First-principles data

Calculations on SnBr₂ (No. 62) with DD-r2SCANH yield a calculated minimum vertical band gap of 3.617 eV. In experiments on it, the band gap is 3.4 eV.
With HSE06, we obtain for delafossite CuInO2 (R-3m) (-1% uniaxial strain along [1-100]) a calculated minimum vertical band gap of 2.640 eV.
Calculations on In₂Al₄As₅Sb (No. 156) with B3LYP yield a calculated minimum vertical band gap of 1.582 eV.
Calculations on HfGeO4 (I41/amd) with PBEsol+U yield a calculated minimum vertical band gap of 4.184 eV.
Calculations on SrYAgSe3 (Cmcm) with r²SCAN yield a calculated minimum vertical band gap of 1.988 eV.
With rev-vdW-DF2, we obtain for In5Ga3Te4Se4 (P3m1) (-1.5% biaxial strain in the (0001) plane, other dimensions held) (remark: doubtful: the gap is so narrow that the bands may be crossed or inverted) a calculated minimum vertical band gap of 0.021 eV.
Calculations on C₁₂H₄Br₄O₂ (No. 14) (at 6 GPa) with rVV10 yield a calculated minimum vertical band gap of 0.753 eV.
Calculations on Mg7CdSi4 (P-43m) with B3PW91 yield a calculated minimum vertical band gap of 0.404 eV.
Calculations on LiMnO4 (Cmcm) with r2SCANh yield a calculated minimum vertical band gap of 2.512 eV and an optical transition energy (median) of 5.407 eV.
With GGA-PBEsol, we obtain for LaAlO₃ (No. 221) (with the lattice vectors of LaFeO₃) a calculated minimum vertical band gap of 3.519 eV. In the lab, unstrained LaAlO3 (perovskite, R-3c) shows a band gap of 5.6 eV.
Calculations on RbLiHgTe₂ (No. 119) with HSE06 yield a calculated minimum vertical band gap of 1.411 eV and a harmonic average of the effective mass of holes over crystal directions of 0.331 m_0.
Calculations on Cd3MgSe4 (R3m) with GW (G0W0@r2SCAN) yield a calculated minimum vertical band gap of 1.947 eV.